First-principles data

Task: estimate the ωB97M-V//ωB97X-D3(BJ) result for gaseous TeH(NEtMe) (name: (ethylmethylamido)hydridotellurium).
Answer: Te 5p share of the extra electron's orbital in the fragmented anion 96 % and root-mean-square radius of the extra electron's orbital in the fragmented anion 1.8 Å

Q: What does ωB97M-V//ωB97X-D3(BJ) give for gaseous TeMe(vinyl) (name: methyl(vinyl)tellurium) (remark: the ion is at best metastable)?
A: The Te 5p share of the extra electron's orbital in the fragmented anion is 87 %, the C 2p share of the extra electron's orbital in the fragmented anion is 12 % and the root-mean-square radius of the extra electron's orbital in the fragmented anion is 1.9 Å.